an N dangling bond (backed by two Si) near the interface of Si2N2O on Si(001), 4.7 Å into the amorphous Si2N2O from interface 2, total charge 0, reaction: N• + H2 → N-H + H; LC-ωPBE (remark: one path at one site in one model; not checked against measurements); energy of the separated products relative to the separated reactants: -0.69 eV
amorphous In-Ga-Zn oxide (In:Ga:Zn = 4:1:1), In atom (neighbours O at 2.07, 2.11, 2.12 and 2.29 Å; H at 2.40 Å; nearest metal Zn at 2.90 Å; 1.94 Å from the defect) at an O vacancy with one H 3.5 Å away (charge 0; as H on metal; the missing O was bonded to 2 In, 1 Ga and 1 Zn; the metals nearest to the vacant site are Zn at 1.9 Å, In at 1.9 Å, Zn at 2.7 Å, In at 2.7 Å and In at 3.5 Å); HSE06 on r2SCAN geometries (remark: not checked against measurements; a learned potential made the glass; it may ionize in a larger cell; this method's Ga and In couplings were 30 to 70% too small in two measured radicals; the isotropic part lacks core polarization; this form is never the stable one in HSE06); isotropic part of the ¹¹⁵In hyperfine tensor: 1728 MHz; principal ¹¹⁵In hyperfine coupling constant of least magnitude: 1669 MHz; ¹¹⁵In A-tensor principal value (middle by absolute value): 1671 MHz; ¹¹⁵In HFCC (largest-magnitude principal component): 1844 MHz